r2SCAN molecular dynamics gives one impact of a neutral 15 eV Ar atom on clean Si(100)-p(2×2) asymmetric-dimer surface after addition of 13.5 F/nm² (along the normal, aimed 0.1 Å from the highest Si atom, closest distance of the line 1.30 Å to F 0.8 Å above the top and 1.50 Å to F 0.6 Å above the top, with the slab at 0 K, depths taken from the host's highest atom, positive beneath, negative above) (remark: one trajectory, not a mean) an instantaneous depth of the bombarding particle 1.3 fs into the trajectory of -3.76 Å, an instantaneous depth of the bombarding particle 8.9 fs into the trajectory of -3.12 Å, an instantaneous depth of the bombarding particle 16.6 fs into the trajectory of -2.48 Å, an instantaneous depth of the bombarding particle 26.3 fs into the trajectory of -1.80 Å, an instantaneous depth of the bombarding particle 30.1 fs into the trajectory of -1.63 Å and an instantaneous depth of the bombarding particle 52.3 fs into the trajectory of -1.65 Å.
ωB97M-V/SMD//B3LYP-D4 with no outer waters predicts that [Fe(C<sub>3</sub>H<sub>3</sub>O<sub>4</sub>)(H<sub>2</sub>O)<sub>5</sub>]⁺ in aqueous solution (octahedral, quintet, ligand bound by 1 carboxyl O, protonated at carboxyl O; ligand, in any protonation state: malonate) has a Wiberg bond index between Fe and the carboxyl O of the ligand of 0.22 and a WBI(Fe–OH₂) of 0.15.
HSE06 at r2SCAN's lattice gives a complex of an oxygen interstitial and an oxygen interstitial in HfZrO<sub>4</sub> [Pc, No. 7] (C1-symmetry defect of charge +2 at a 3-fold coordinated oxygen site, polar orthorhombic structure with alternating (001) layers of hafnium and zirconium) (remark: the structure may be metastable in r2SCAN) a bond length O-O (the 3rd shortest at the defect, 96-site cell, one k-point) of 1.438 Å, an O-O bond length at the defect, 2nd shortest, in a 96-site cell sampled at a single k-point of 1.433 Å and a length of the defect's shortest oxygen–oxygen bond in a supercell of 96 sites with one k-point of 1.428 Å.
DFT-HSE06 predicts that a vacancy of Pt beside an adatom of H in free-standing monolayer 1T-PtSe2 (remark: depends on the cell's size; the same atoms are lower as another defect; a hybrid suits the metal reservoir poorly; not checked against measurements) has a formation energy when neutral (from H2 gas and fcc Pt) of 3.63 eV.
DFT-HSE06 gives interstitial H (charge 0; as H on metal; nearest metals Zn at 1.8 Å, Ga at 2.7 Å, Zn at 2.8 Å, Ga at 3.1 Å and Ga at 3.2 Å) in a-InGaZnO<sub>4</sub> obtained at a quenching rate of 3 K ps⁻¹ (remark: not checked against measurements; a learned potential made the glass) a ½[ε(q+1/q) − ε(q/q−1)], positive if this form is never stable, counting only the hydride at -1 of 2.15 eV.
one-shot HSE06 on r2SCAN+rVV10 orbitals and geometries predicts that a slab model of the orthorhombic Pca21 ZrO<sub>2</sub> (111) surface (free-standing, 6 cation layers) (1×2 slab, polar direction c, coverage of 2 OH⁻ (positive face) and 2 H⁺ (negative face) per 92 Å² cell, 1 substitutional Si per cell on the Zr sublattice in the negative face's first cation plane) (remark: the same calculation in r2SCAN+rVV10 missed its lab check) has an energy change on moving Si from the middle of the film to this site (negative if favorable) of -1.517 eV per Si.
r2SCAN molecular dynamics predicts that the recoil ejection of GeO from the surface of O-modified Ge(100) (1.6 O atoms/nm² added to the clean p(2×2) buckled-dimer surface) (collective kick of the GeO unit (shared ligands in) along the surface normal, outward, 3 Ge–Ge, 1 Ge–O and 1 O–Ge bonds to the surface, Ge at −0.82 Å relative to the highest atom, 1.28 nm² cell, 0 K, one 6.565 eV trajectory) has a GeO kinetic energy perpendicular to the surface at 14.96 fs of 5.15 eV, a GeO kinetic energy perpendicular to the surface at 30.94 fs of 3.34 eV, a GeO kinetic energy perpendicular to the surface at 51.82 fs of 2.04 eV, a GeO kinetic energy perpendicular to the surface at 75.73 fs of 2.10 eV, a GeO kinetic energy perpendicular to the surface at 101.35 fs of 1.46 eV and a GeO kinetic energy perpendicular to the surface at 135.63 fs of 0.71 eV.
DFT-r2SCAN predicts that an unsaturated bond on a Si atom bonded to three O atoms, close to the interface of SiO<sub>2</sub> on Si<sub>0.75</sub>Ge<sub>0.25</sub>(110) strained to match Si (4.3 Å into the amorphous SiO2 from interface 2, total charge 0, reaction: Si• + HCl → Si-Cl + H) (remark: one path at one site in one model; an end point may not be fully relaxed; not checked against measurements) has an initial-state energy, E<sub>IS</sub>, with the lone neutral dangling bond and HCl in the gas phase as the energy zero of 0.54 eV, a FS energy referenced to the separated reactants, neutral dangling bond and gas-phase HCl of -0.29 eV and a reaction energy for infinitely separated reactants and products of -0.22 eV.
r2SCAN with semicore states predicts that an O atom (bonded to 2 In and 2 Ga at 1.86 to 2.38 Å) in amorphous mixed oxide of indium, gallium and zinc in the atomic proportions 1:3:2 (pristine structure from quench run 8) (remark: such values missed their lab check; a learned potential made the glass) has a NQCC C_Q for ¹⁷O of 3.73 MHz.
HISS predicts that a vanadium-for-lanthanum substitution in A-La<sub>2</sub>O<sub>3</sub> (overall spin moment 2 μB when the defect charge is 0, 3 μB when it is -1) (remark: from an extrapolated curve; such values missed their lab check) has a Franck–Condon relaxation energy in charge state -1 after a vertical transition from charge state 0 of 1.78 eV.
a mean-field microkinetic model on rev-vdW-DF2 (worse than guessing on published processes) predicts that thermal ALD of TiSi2 on Si/Ti-terminated C54-TiSi2(131) (axes a < b < c) from Ti(N(CH3)2)3Cp, then SiCl4, then H2 (doses: 10 Pa for 2 s then 100 Pa for 10 s then 100 Pa for 10 s, with 5 s purges) (remark: this model missed its lab check; the precursor already loosens a ligand as it lands; the model has no sink for the precursor's carbon, so any that stays limits growth; saturation is unsure, as dense layers rebuild the surface; no growth of TiSi2, with solid TiN favoured; that may be false, as this functional puts deposition too far uphill) has a net Si gain per ALD cycle at a substrate temperature of 100 °C of 0.00 atoms/nm², a net Ti gain per ALD cycle at a substrate temperature of 100 °C of 0.00 atoms/nm², a net Si gain per ALD cycle at a substrate temperature of 200 °C of 0.018 atoms/nm² and a net Ti gain per ALD cycle at a substrate temperature of 200 °C of 0.00 atoms/nm².
DFT-PBEsol gives substitutional Ru on Rh sites at the RhAl(110)/O-terminated α-quartz SiO<sub>2</sub>(0001) coincidence interface (solute coverage 1 atom per 1.25 nm², 10:6 coincidence cell, 0° rotation, SiO<sub>2</sub> strained 0.9% and -1.1%) (remark: not checked against measurements; an idealized interface, with no sites tried inside the SiO2; the partner has distorted) a lowest segregation energy, referenced to a substitutional site in bulk RhAl (negative values favour segregation) of 0.51 eV.
DD-r2SCAN predicts that a complex of a silicon-for-hafnium substitution and a tungsten-for-hafnium substitution in monoclinic HfO<sub>2</sub> (spin magnetic moments of 1 and 2 μB in charge states -1 and -2, respectively, metastable in charge state -2) (remark: may be a broken-symmetry spin state; such barriers missed their lab check, and real ones can be far lower) has an E<sub>b</sub>,n (classical, CC diagram, q = -1 before capture) of 0.01 eV and a Marcus activation energy for electron capture by the defect in charge state -1 of 0.02 eV.
RPBE ΔSCF on r2SCAN+rVV10 geometries predicts that a Cl atom (in Cl3H2NTa; bonded to Ta; accepting 2 H bonds from N; one of 3 alike) of the adsorbed product of the step N-TaCl4* + NH2 → N-TaCl3(NH2)* + Cl (earlier: TaCl5 binds at N-H and loses Cl as HCl) on θ-TaN(0001), with a full layer of NH in the places of the next N (surface concentration Γ = 1.12 nm⁻²) (remark: not checked against measurements; an idealized termination; the slab is probably too thin, so it may be 0.4 eV off; the product may have lower forms) has a ΔE<sub>B</sub>(Cl 2p3/2) + Φ(adsorbate-free surface), relative to the average over 5 Cl bonded to Ta in gaseous TaCl<sub>5</sub> of -4.28 eV.
r2SCAN+rVV10 predicts that the reaction O(surface) + 2 HBr(g) → 2 Br(surface) + H2O(g) on initially clean α-Al<sub>2</sub>O<sub>3</sub>(1-102) after 1:2 replacement of oxygen by bromine (0.8 O nm⁻² replaced) (1.22 nm² supercell) (remark: not checked against measurements) has a cumulative average reaction energy up to this coverage, starting from zero of -1.14 eV.
rev-vdW-DF2//r2SCAN+rVV10 gives the reaction NH2(g) + H* → NH3(g) (abstraction by a radical) at a surface N atom on InN (000-1) face covered with adsorbed hydrogen (3/4 ML H, 1.30 nm² supercell) (remark: not checked against measurements) an adsorption energy before reaction, E(adsorbed) − E(separated) of -0.73 eV, a reaction energy after desorption of the gaseous product, relative to the separated reactants of -0.24 eV, a ΔE<sub>rxn</sub> from the separated reactants to the adsorbed products, prior to desorption of -0.66 eV and an energy required to desorb the gaseous product of 0.41 eV.
LAK on r2SCAN geometries gives an O atom (bonded to 1 Ga and 2 Zn; to 1 Ga and 3 Zn without the defect; 3.72 Å from the defect) at an O vacancy (charge 0; the missing O was bonded to 4 Zn; nearest metals Zn at 1.6 Å, Zn at 1.9 Å, Zn at 1.9 Å, Zn at 3.0 Å and In at 3.6 Å) in amorphous mixed oxide of indium, gallium and zinc in the atomic proportions 1:1:4 (remark: such values missed their lab check; a learned potential made the glass) a NQCC C_Q for ¹⁷O of 3.42 MHz.
DD-r2SCAN predicts that a bismuth-for-indium substitution in zinc-blende InP [F-43m, No. 216] (overall spin moment 1 μB when the defect charge is +1, 0 μB when it is 0) has a donor level (+1/0) above E<sub>v</sub> of 0.77 eV and a donor level (+1/0) below E<sub>c</sub> of 0.71 eV.
harmonic transition-state theory on r2SCAN+rVV10//rev-vdW-DF2 predicts that the reaction Ni(EtCp)2* → Ni(EtCp)* + (EtCp)* on Ni/Si-terminated NiSi(111) precovered with 2.6 H per nm² (supercell area of 1.54 nm²) (remark: the same calculation in rev-vdW-DF2 missed its lab check on clean surfaces' barriers; DFT didn't follow the whole path; may be too fast, as any rise to the separated fragments isn't counted) has a log10(k<sub>1</sub>/s⁻¹), forward step, T = 200 °C of 0.7, a log10(k<sub>1</sub>/s⁻¹), forward step, T = 300 °C of 2.9 and a log10(k<sub>1</sub>/s⁻¹), forward step, T = 400 °C of 4.4.
HSE06 on r2SCAN geometries predicts that an extra Mo atom in amorphous Na2Si2O5 (Fermi level at mid-gap) (remark: not checked against measurements; a learned potential made the glass; a higher charge may be more stable) has a q of the most stable charge state of 2 e.
ωB97M-V/SMD//B3LYP-D4 with 12 explicit outer waters predicts that aqueous [Ag(C2H3O2)(OH)]⁻ (linear, singlet, ligand bound by 1 carboxyl O; ligand, in any protonation state: acetate) has a combined IAO charge of all outer-sphere H2O molecules of -0.45 e.
DFT-HSE06 gives a ruthenium-for-aluminum substitution in InAlP<sub>2</sub> [P-4m2, No. 115] a nearest-neighbour distance d<sub>NN</sub> of Ru (neighbour: P), charge -2 of 2.35 Å and an off-centre displacement of the Ru atom at charge -2 of 0.00 Å.
DFT-HSE06 predicts that (Al, W) co-doped monoclinic HfO<sub>2</sub> (P21/c) with 12.5% Al and 6.25% W on the cation sites (fully relaxed, single Hf<sub>26</sub>Al<sub>4</sub>W<sub>2</sub>O<sub>64</sub> SQS) (remark: not checked against measurements) has a minimum pseudocubic lattice parameter of 5.077 Å, a second-longest pseudocubic lattice parameter of 5.087 Å and a largest pseudocubic lattice parameter of 5.309 Å.
RPBE//rev-vdW-DF2 gives the reaction dmbd* → CH3C(CH)C(CH2)CH3* + H* on Al/Ru-terminated RuAl(110) (dmbd: 2,3-dimethylbutadiene) a forward activation barrier from the adsorbed reactant of 0.57 eV and a transition-state energy relative to the gas-phase reactant of -0.19 eV.